Simulation summary

selenium monosulfide (C2)
functional: G0W0@r2SCAN (with r2SCAN's spin-orbit coupling added)
calculated G0W0+SOC direct band gap: 2.59 eV
lowest direct bandgap relative to the fundamental bandgap (one-shot GW with spin-orbit interaction): 0.22 eV

ClRe3Se4 (P-1)
functional: PBE
E_form: -0.50 eV/atom

KMnHCl2 (P4/mmm)
functional: r2SCAN+U+rVV10
E_form: -1.36 eV/atom

F4KTi (Cmcm)
functional: r2SCAN+rVV10
total magnetic moment per atom: 0.00 Bohr magnetons per atom

CaK2MgP2 (Ibam)
functional: r2SCAN
total magnetic moment per atom: 0.00 Bohr magnetons per atom

AuO2Sc (R-3m)
functional: HSE06
E_form: -2.32 eV/atom

F4MnNi (I4_1md)
functional: r2SCAN+U
maximum altermagnetic spin splitting: 0.16 eV
average altermagnetic spin splitting: 0.051 eV
energy of the lowest non-altermagnetic order relative to the lowest altermagnetic order: 7.5 meV per magnetic atom

Pt3S6Si2 (R-3m)
functional: r2SCAN+rVV10
D_calc: 4.59 g cm⁻³
signed distance to the hull of all other phases (positive above): 240 meV per atom
E_coh: 4.64 eV/atom

TmAgTe2 (R-3m)
functional: HSEsol
remark: 4f levels left out
calculated energy gap: 1.38 eV

Be2Ir2U (I4/mmm)
functional: r2SCAN
total magnetic moment per atom: 0.00 Bohr magnetons per atom

Hf2Ag7 (I4/mmm)
functional: r2SCAN
D_calc: 11.15 g cm⁻³
signed distance to the hull of all other phases (positive above): 29 meV per atom
E_coh: 3.67 eV/atom
N(EF): 0.30 per eV per atom

SrZn5P4 (I-4m2)
functional: LAK
E_form: -0.51 eV/atom